DFT results

Formula  Symmetry  Case  Functional  Formation enthalpy [eV/atom]  measured
MgPtBr₆  Pnn2, #34  -  r2SCAN+rVV10  -0.84  -
YOs3B2  Imma  -  r²SCAN  -0.37  -
YFeCo₂  R3̄m, #166  -  r²SCAN  -0.12  -
Sr₂AuBi  Fm3̄m, #225  -  r2SCAN+rVV10  -0.97  -
MnBi  P6₃/mmc, #194  -  r²SCAN  0.00  MnBi (NiAs type, P63/mmc): formation enthalpy = -20.1 kJ/mol, or -0.104 eV/atom (298 K)
RbSrBr3  Pnma  -  r2SCAN+rVV10  -2.25  -
Ca(BH4)2  I4/m  -  r²SCAN  -0.32  -
Cd₂SiTe₄  I4̄2m, #121  -  HSEsol  -0.34  -
KTlPbO₂  C2/m, #12  -  r2SCAN+rVV10  -1.21  -
SrLa₄As₂Te  I4/mcm, #140  -  GGA-PBE  -1.07  -
BaAg₂SiTe₄  I4̄2m, #121  -  HSE  -0.67  -
WNi₄Os₃  P6̄m2, #187  -  r²SCAN  0.11  -
U₂Co₂Sn  P4/mbm, #127  NM calculation  r²SCAN  -0.03  -
CsNaSiF6  F-43m  -  r2SCAN+rVV10  -3.35  -
cubic K₂MnF₆  -  -  r2SCAN+U  -2.93  -
Ti₂O₃  C2/c, #15  -  r2SCAN+U  -3.13  Ti2O3 (R-3c): formation enthalpy = -3.151 eV/atom (298 K)
W₉P  Pmm2, #25  -  GGA-PBE  -0.05  -
RbBS3  P21/c  -  GGA-PBE  -0.72  -
ZrGeTe4  Cmc21  -  GGA-PBE  -0.52  -
Se₈IBr  P1, #1  -  r2SCAN+rVV10  0.00  -
MgCrTi₂O₆  P1, #1  -  r2SCAN+U  -2.99  -
RhIr₂Te₃Cl₃  C2/m, #12  -  r2SCAN+D4  -0.54  -
β-MgMoO₄  C2/m, #12  -  r²SCAN  -2.49  formation enthalpy = -1400.8 kJ/mol (298 K)
K₂AgAu  Fm3̄m, #225  -  r2SCAN+rVV10  -0.02  -
TaRe2SiN2  P-3m1  -  r²SCAN  -0.58  -
rock-salt RbBr  Fm3̄m, #225  -  r2SCAN+rVV10  -1.98  formation enthalpy = -389.2 kJ/mol, or -2.017 eV/atom (298 K)
Rb₃TlO₃  C2/m, #12  -  GGA-PBE  -1.05  -
PbI2  Fd-3m  -  GGA-PBE  -0.67  PbI2 (trigonal, P-3m1): formation enthalpy = -175.5 kJ/mol (298 K)
Ta2BTe2  R-3m  -  r²SCAN  -0.46  -
PtIn  P6₃/mmc, #194  -  r²SCAN  -0.63  -
MnIr₂B₃  P6̄2m, #189  -  r²SCAN  -0.19  -
Mn₂GeO₄  Fd3̄m, #227  -  GGA-PBE  -1.45  -